compound	symmetry	system	functional	remark	result
gaseous IrCl(CO)3	-	10 Pa in 100 Pa of N2	unimolecular rate theory on PBE0-D3(BJ)	the same calculation in ωB97M-V missed its lab check on main-group rates	log10(k_max / s⁻¹) for total one-step unimolecular decomposition at 100 °C, with k_max an upper bound -3.8; log10(k_max / s⁻¹) for total one-step unimolecular decomposition at 200 °C, with k_max an upper bound -0.1; log10(k_max / s⁻¹) for total one-step unimolecular decomposition at 300 °C, with k_max an upper bound 2.1; log10(k_max / s⁻¹) for total one-step unimolecular decomposition at 400 °C, with k_max an upper bound 3.5; T at which k_uni,max = 0.01 s⁻¹ (upper bound, all one-step unimolecular decomposition channels) 140 °C
C-type Dy₂O₃	-	Si incorporated on the Dy sublattice, 24d site, 6-fold O coordination, mean distance 2.28 Å	r2SCAN	-	number of unpaired electrons outside 4f shells in charge state +1 0.0; number of unpaired electrons outside 4f shells in charge state 0 1
GaAs	-	H interstitial complexed with As on the Ga site, lowest-energy configuration for each charge state	r2SCAN	-	lowest principal value of the defect elastic dipole, q = -1, Fermi energy at the valence-band maximum (expansion positive) 6.2 eV; elastic dipole tensor, middle principal component, q = -1, E_F at VBM, positive if the defect expands the lattice 6.2 eV; largest principal value of the elastic dipole tensor in charge state -1 with the Fermi level at the VBM (positive for lattice expansion) 7.4 eV
CH₃C(CH₃)C(CH₃)CH₃ on CsCl-type RuSi(110) terminated by both Ru and Si	-	-	optB88-vdW//rev-vdW-DF2	the same calculation in rev-vdW-DF2 missed its lab check	energy of adsorption (negative = exothermic) -0.78 eV; ΔE_f [CH₄(g)/H₂(g) reference] 3.68 eV
(O₂)_i in amorphous In–Ga–Zn–O (In:Ga:Zn = 3:1:1)	-	mean of sites neighboring voids, ε_F at the CBM, chemical potential set by O₂ gas	HSE06	a learned potential made the glass; not checked against measurements, and a related check on crystals missed; without dispersion	ΔE_f (charge 0) 0.96 eV; ΔE_f (charge -1) 0.64 eV; ΔE_f (charge -2) 0.58 eV
a free-standing (010) film of 6 cation layers cut from monoclinic (P21/c) ZrO2	-	with 2 H2O taken up on each face per 27 Å² cell	one-shot HSE06 on r²SCAN+rVV10 orbitals and geometries	not checked against measurements; sensitive to the arrangement of H; the k-mesh can miss a band edge	IP (surface with the higher vacuum level) 6.86 eV; E_vac − E_VBM at the surface with the lower E_vac 6.32 eV; EA (higher-vacuum-level surface) 1.41 eV; electron affinity relative to the lower of the film's two vacuum levels 0.87 eV; calculated bandgap (counting any surface states) 5.5 eV
reaction cyclo[CCHCHCHCH]* → cyclo[CCCHCHCH]* + H* on Ni/Si-terminated NiSi(111) precovered with 13.0 Si per nm²	-	A = 1.16 nm²	RPBE//rev-vdW-DF2	not checked against measurements	reaction energy at infinite separation of the adsorbed species -0.40 eV
α-Al2O3	R-3c	Sn on Al's site, charge 0, spin 1/2, about C3 symmetry, nucleus: O with 4 Al at 1.82 to 2.00 Å, 4.21 Å from the atom with the most spin, mean of 3 alike	r²SCAN on HSE06 geometries	this charge is never the stable one; in a test radical the isotropic part was over 25% off the all-electron value	isotropic part of the ¹⁷O hyperfine tensor -8.12 MHz; axial component of the ¹⁷O hyperfine tensor, (A∥ − A_iso)/2 -0.98 MHz
gaseous GeH3Br	-	name: bromogermane	r²SCAN-D4//ωB97X-D3(BJ)	this method's mean absolute error is over its lab check's limit	vertical ionization energy 10.38 eV
the reaction SiH2OC(CH3)(CHC(CH3)(O))* → acac* + SiH2* on Ir(111)	-	acac: acetylacetonate	RPBE//rev-vdW-DF2	not checked against measurements; a pose with a barely broken bond is lower	reaction energy at infinite separation of the adsorbed species -0.02 eV
defect complex of Sn_In and H near the interface of amorphous Al₂O₃ on amorphous In₃GaZn₂O₈	-	2.4 Å deep in a-In₃GaZn₂O₈, measured from interface 1	r2SCAN	one site in one model; not checked against measurements	H binding energy with E_F at the valence band edge of a-In₃GaZn₂O₈ (free-atom reference, positive = bound) 4.42 eV; binding energy of H relative to a free H atom (positive if bound), Fermi level at midgap of amorphous In₃GaZn₂O₈ 3.83 eV; binding energy of H relative to a free H atom (positive if bound), Fermi level at the CBM of amorphous In₃GaZn₂O₈ 3.24 eV
reaction CH3C(CH2)CH2* → tmm* + H* on Al-terminated θ-CuAl2(001)	-	tmm: trimethylenemethane	optB88-vdW//rev-vdW-DF2	not checked against measurements	reaction energy at infinite separation of the adsorbed species -0.24 eV